Simulation summary

## monoclinic HfO2 [P21/c], La on Hf's site next to Ta on Hf's site, charge -1, spin 1/2, about C1 symmetry, nucleus: Hf with 7 O at 2.04 to 2.24 Å, 3.5 Å from the atom with the most spin
r2SCAN on HSE06 geometries results
net spin within the atom's Voronoi cell: 0.004 electrons

## 4H-SiC [P63mc], N on C's site next to S on C's site, 4H polytype, charge 0, spin 1/2, on the hexagonal site of C and the quasi-cubic site of C, about Cs symmetry, nucleus: Si with 4 C at 1.88 to 1.90 Å, 2.75 Å from the atom with the most spin, mean of 2 alike
PBEsol on HSE06 geometries results
remark: probably depends on the cell's size
net spin within the atom's Voronoi cell: 0.050 electrons